First-principles data

With HSE, we obtain for Ga substituting for Si near the Si3N4/GaN interfaces on both polar faces (0.8 Å into the amorphous Si3N4 from interface 2, the N face, (000-1), of GaN against Si3N4, at a site bonded to 4 N) (remark: one site in one model) a net spin magnetic moment in charge state -1 of 0.00 Bohr magnetons, a shortest bond length of the Ga atom, to N, charge state -1 of 1.839 Å and an IAO charge of the Ga atom, charge state -1 of 0.82 e.
Calculations on a vacancy on the C site near the Al2O3-on-4H-SiC(0001) interface (1.4 Å into the 4H-SiC from interface 1, the Si face, (0001), of 4H-SiC against Al2O3, at a site bonded to 4 Si) with HSE (remark: one site in one model; the defect moves or rebonds away from this site) yield a net spin magnetic moment in charge state +4 of 0.00 Bohr magnetons and a shortest Si-Si distance across the vacancy in charge state +4 of 2.66 Å.
Calculations on Al on Si's site with added H near the interface of nitrided SiO2 on 4H-SiC(11-20) (2.1 Å into the 4H-SiC from interface 1) with HSE (remark: one site in one model; the passivant doesn't stay bonded at the defect; its depth differs with its charge) yield a net spin magnetic moment in charge state -1 of 1 Bohr magnetons and a Hirshfeld spin moment of the H atom carrying the most spin, charge state -1 of 0.53 Bohr magnetons.
Calculations on a near-interface oxygen vacancy in the a-HfO2/a-SiO2 stack with 2 La substituted for 2 Hf next to the vacancy (5.5 Å into the amorphous HfO2 from interface 1) with HSE (remark: one site in one model) yield a net spin magnetic moment in charge state 0 of 0.00 Bohr magnetons.
With HSE, we obtain for a Ga vacancy near the interface of a HfO2 layer on a GaAs(110) substrate (7.1 Å into the GaAs from interface 2, the lower (110) face of GaAs against HfO2, at a site bonded to 4 As) (remark: one site in one model; the defect moves or rebonds away from this site) a net spin magnetic moment in charge state +2 of 1 Bohr magnetons, a shortest As-As distance across the vacancy in charge state +2 of 2.48 Å and a Hirshfeld spin moment of the Ga atom carrying the most spin, charge state +2 of 0.35 Bohr magnetons.
Calculations on one F atom on free-standing graphene with a divacancy rebuilt as three pentagons and three heptagons (at the transition state for passing through) with rev-vdW-DF2 on r2SCAN+rVV10 geometries (remark: bonds of the sheet break open; the spin state depends on the k-mesh) yield a total spin magnetic moment of 0.00 Bohr magnetons.
With HSE, we obtain for an N vacancy near the interface of pseudomorphic Al0.5Ga0.5N on GaN(0001) (6.0 Å into the Al0.5Ga0.5N from interface 1, the Ga face, (0001), of GaN against Al0.5Ga0.5N, at a site bonded to 2 Al + 2 Ga) (remark: one site in one model) a net spin magnetic moment in charge state 0 of 1 Bohr magnetons, a d_min(Al-Ga) across the vacancy, q = 0 of 3.04 Å and a Hirshfeld spin moment of the Ga atom carrying the most spin, charge state 0 of 0.21 Bohr magnetons.
With HSE, we obtain for a phosphorus vacancy near the interface of HfO2 with the In-terminated (001) surface of InP (2.0 Å into the InP from interface 2, the lower cation-terminated (001) face of InP against HfO2, at a site bonded to 4 In) (remark: one site in one model) a net spin magnetic moment in charge state 0 of 1 Bohr magnetons, a shortest In-In distance across the vacancy in charge state 0 of 3.17 Å and a Hirshfeld spin moment of the In atom carrying the most spin, charge state 0 of 0.37 Bohr magnetons.
With HSE, we obtain for an O vacancy near the interface of Al2O3 on In-terminated InP(001) (0.7 Å into the amorphous Al2O3 from interface 2, the lower cation-terminated (001) face of InP against Al2O3, at a site bonded to 2 Al + 1 In) (remark: one site in one model) a net spin magnetic moment in charge state +1 of 1 Bohr magnetons, a d_min(Al-In) across the vacancy, q = +1 of 3.10 Å and a Hirshfeld spin moment of the Al atom carrying the most spin, charge state +1 of 0.28 Bohr magnetons.
With HSE, we obtain for Al-on-Ga substitutional defect near the amorphous Al2O3/amorphous InGaZnO4 heterointerface (2.2 Å into the amorphous InGaZnO4 from interface 1, at a site bonded to 5 O) (remark: one site in one model) a net spin magnetic moment in charge state +2 of 0.00 Bohr magnetons, a shortest bond length of the Al atom, to O, charge state +2 of 1.724 Å and an IAO charge of the Al atom, charge state +2 of 1.24 e.
Calculations on interstitial oxygen near the interface between amorphous SiO2 and amorphous InGaZnO4 in model 2 (5.2 Å into the amorphous InGaZnO4 from interface 2, bonded to 1 O at charge +2, bonded to 1 Si + 2 Zn at charge -2) with HSE (remark: one site in one model; its depth differs with its charge) yield a net spin magnetic moment in charge state +1 of 1 Bohr magnetons, a length of the shortest bond formed by the O atom, with O, in the +1 charge state of 1.295 Å, an IAO charge of the O atom, charge state +1 of -0.22 e and a Hirshfeld spin moment of the O atom carrying the most spin, charge state +1 of 0.58 Bohr magnetons.
With HSE, we obtain for an O vacancy with added S near the interface of amorphous Al2O3 on amorphous InGa3Zn2O8 (0.7 Å into the amorphous Al2O3 from interface 1) (remark: one site in one model; the passivant doesn't stay bonded at the defect; its depth differs with its charge) a net spin magnetic moment in charge state +5 of 1 Bohr magnetons, a shortest bond length of the S atom, to O, charge state +5 of 1.489 Å, an IAO charge of the S atom, charge state +5 of 1.24 e and a Hirshfeld spin moment of the S atom carrying the most spin, charge state +5 of 0.49 Bohr magnetons.
With HSE06+D3(BJ), we obtain for a vacancy on a W site near the interface of amorphous HfO2 on monolayer WS2 (3.1 Å into the monolayer WS2 from interface 2, at a site bonded to 6 S) (remark: one site in one model) a net spin magnetic moment in charge state 0 of 0.00 Bohr magnetons and a shortest S-S distance across the vacancy in charge state 0 of 3.09 Å.
With HSE, we obtain for substitutional Ga on the Al site near the interface of Al2O3 on cation-terminated In0.5Ga0.5As(001) (6.0 Å into the amorphous Al2O3 from interface 2, the lower cation-terminated (001) face of In0.5Ga0.5As against Al2O3, at a site bonded to 5 O) (remark: one site in one model) a net spin magnetic moment in charge state 0 of 0.00 Bohr magnetons, a shortest bond length of the Ga atom, to O, charge state 0 of 1.817 Å and an IAO charge of the Ga atom, charge state 0 of 1.17 e.
Calculations on S substituting for O near the interface of amorphous SiO2 on single-layer MoS2 (3.2 Å into the amorphous SiO2 from interface 2, at a site bonded to 2 Si) with HSE06+D3(BJ) (remark: one site in one model) yield a net spin magnetic moment in charge state 0 of 0.00 Bohr magnetons, a shortest bond length of the S atom, to Si, charge state 0 of 2.097 Å and an IAO charge of the S atom, charge state 0 of -0.42 e.
With HSE, we obtain for H_i close to the Ge(001)–GeO2 boundary (0.1 Å into the Ge from interface 2, bonded to 1 O at charge +1, bonded to 1 O at charge -1) (remark: one site in one model) a net spin magnetic moment in charge state +1 of 0.00 Bohr magnetons, a shortest bond length of the H atom, to O, charge state +1 of 0.969 Å and an IAO charge of the H atom, charge state +1 of 0.43 e.
With HSE, we obtain for interstitial H near the interface of ZrO2/SiO2 on Si(001) (1.4 Å into the amorphous ZrO2 from interface 3, the second interface of SiO2 with ZrO2, bonded to 1 O at charge +1, bonded to 2 Zr at charge -1) (remark: one site in one model) a net spin magnetic moment in charge state +1 of 0.00 Bohr magnetons, a shortest bond length of the H atom, to O, charge state +1 of 0.976 Å and an IAO charge of the H atom, charge state +1 of 0.39 e.
With HSE, we obtain for a Ga vacancy near the interface of Si3N4 on the polar faces of Al0.25Ga0.75N (3.9 Å into the Al0.25Ga0.75N from interface 2, the N face, (000-1), of Al0.25Ga0.75N against Si3N4, at a site bonded to 4 N) (remark: one site in one model; the defect moves or rebonds away from this site) a net spin magnetic moment in charge state -3 of 0.00 Bohr magnetons and a shortest N-N distance across the vacancy in charge state -3 of 3.01 Å.
Calculations on one C atom on free-standing graphene with a six-atom hole (one ring) (where it lands) with rev-vdW-DF2 on r2SCAN+rVV10 geometries yield a total spin magnetic moment of 1.96 Bohr magnetons, a largest antiparallel local magnetic moment (magnitude, within the PAW sphere) of 0.50 Bohr magnetons and a largest absolute atomic moment inside the PAW augmentation sphere of 0.72 Bohr magnetons.
Calculations on a V_O+NH defect near the interface of orthorhombic-phase Hf0.5Zr0.5O2(100) on amorphous SiO2 (0.3 Å into the orthorhombic Hf0.5Zr0.5O2 from interface 1) with HSE (remark: one site in one model) yield a net spin magnetic moment in charge state -1 of 1 Bohr magnetons and a Hirshfeld spin moment of the Zr atom carrying the most spin, charge state -1 of 0.67 Bohr magnetons.